rev-vdW-DF2 gives Hf2SnS5Se (P3m1) ((0001) in-plane biaxial strain of -1.5%) a theoretical energy band gap of 0.2 eV.